When KNa2Au3Se3 in P21/m is calculated with r2SCAN meta-GGA, the volume is 26.8 Å³/atom. We ran r2SCAN+U on CuNiO4Sr2 in I4/mmm, #139 and found that its volume is 13.0 Å³/atom.